Calculated properties

* tetragonal LuB2C2 (space group P4/mbm), +4.5% shear strain between [110] and [001]: TPSS calculated band gap 0.00 eV [measured: unstrained LuB2C2 (phase not stated): band gap = 0 eV (a metal, no gap)]
* BaAuN (space group C2/c): PBEsol+D3(BJ) calculated band gap 0.00 eV
* TaPd4 (space group I4/m): PBEsol calculated band gap 0.00 eV
* monoclinic IrRu3 intermetallic (space group C2/m): PBEsol calculated band gap 0.00 eV
* orthorhombic hafnium triselenide (HfSe3) (space group Cmcm), +1% biaxial strain in the (010) plane, other dimensions held: v2-sregTM calculated band gap 0.54 eV [measured: unstrained HfSe3 (ZrSe3 type, P21/m): optical gap = 1.02 eV (diffuse reflectance spectroscopy)]
* gamma-MoC (space group P-6m2), -0.75% biaxial strain in the (0001) plane: mBEEF calculated band gap 0.00 eV [measured: unstrained MoC (phase not stated): band gap = 0 eV (a metal, no gap)]
* monoclinic Cu2CdGeSe2Te2 (space group C2), -2.4% biaxial strain in the (010) plane, other dimensions held: HSE06 calculated band gap 0.94 eV
* rhombohedral cadmium mercury zinc sulfide (CdHg2Zn2S5) (space group R3m), at 2 GPa: r2SCAN calculated band gap 0.71 eV
* hexagonal MoNi5 intermetallic (space group P-62m), at 15 GPa: OFR2 calculated band gap 0.00 eV
* monoclinic Rh6PdCu intermetallic (space group C2/m), -0.75% biaxial strain in the (001) plane: HSE06 calculated band gap 0.00 eV
* InB4PSb4 (space group I-4): HSE06 calculated band gap 1.27 eV
* monoclinic lithium chromium bromide (Li2CrBr5) (space group Cm): PBEsol calculated band gap 0.75 eV